Task: estimate the PBEsol+DMFT result for Ni4SiAs3 (P-6m2).
Answer: largest screened d-shell local moment in the paramagnetic phase 0.058 Bohr magnetons, largest instantaneous d-shell magnetic moment 1.010 Bohr magnetons and ratio of the quasiparticle effective mass to the band mass 1.167